First-principles data

Crystal	Case	Theory	Remark	Result
free-standing monolayer h-BN with a four-atom hole (one B and its three neighbours)	in a periodic sheet of 68 atoms	HSE06-D3(BJ) on r2SCAN+rVV10 geometries	-	theoretical gap between the filled and empty levels at Γ 4.97 eV
one Se atom on free-standing pristine monolayer 1H-WSe2	at the transition state for passing through	r2SCAN+rVV10	bonds of the sheet break open; new bonds form within the sheet; the top is a crossing of two spin states, not a saddle; changing places with one of the sheet's atoms may be far easier	theoretical Γ–Γ electronic gap with 81 membrane atoms per supercell 0.06 eV
one Si atom on free-standing single-layer 1H-WSe₂ with an opposite-face Se divacancy of minimal separation	in its as-landed position	r2SCAN+rVV10	bonds of the sheet break open	theoretical Γ–Γ electronic gap with 79 membrane atoms per supercell 1.18 eV
one Cl atom on suspended h-BN monolayer with a four-atom hole around a removed N and its three neighbours, 6 rim dangling bonds each capped by one H	in its as-landed position	r2SCAN+rVV10	-	theoretical Γ–Γ electronic gap with 74 membrane atoms per supercell 0.47 eV